DFT results

- In₃Co₃Pd₂ (P6̄2m, hexagonal), keeping the Pd₂Au₃In₃ lattice: rev-vdW-DF2 spin polarisation near the Fermi level -67.02 %, largest spin moment on one atom 1.684 μB